According to DFT (PBEsol), RaPtCl6 [R-3m] (ε_biax = -0.75% in the (0001) plane) has a mean atomic volume of 25.4 Å³ per atom.